Calculated properties

Q: What does r2SCAN+rVV10 shifted to the HSE06 gap give for CsPuSnTe3 (cesium plutonium tin telluride) (P21/m, No. 11)?
A: The RI at 589 nm (8° from the c axis) is 2.73, the refractive index nearly perpendicular to (100) at a wavelength of 589 nm is 3.05 and the refractive index at 589 nm for light polarized along b is 4.11.